Computed values

Ag2 F6 Tl1 [P21/c]; DFT (r2SCAN); distance between the nearest thallium and fluorine atoms: 2.16 Å; distance between the nearest silver and fluorine atoms: 2.19 Å
B2 Ir3 Tb1 [P6/mmm]; DFT (r2SCAN); distance between the nearest iridium and boron atoms: 2.22 Å; minimum Tb–Tb interatomic distance: 3.12 Å